Task: estimate the r²SCAN result for sulfur at the oxygen position in ZrSiO4 [No. 141].
Answer: nearest-neighbor S-O distance (charge state +4) 1.62 angstrom, magnitude of the S displacement from its lattice site for defect charge +4 1.11 angstrom, nearest-neighbor S-O distance (charge state +2) 1.69 angstrom, magnitude of the S displacement from its lattice site for defect charge +2 0.82 angstrom, nearest-neighbor S-Si distance (charge state 0) 1.99 angstrom and magnitude of the S displacement from its lattice site for defect charge 0 0.37 angstrom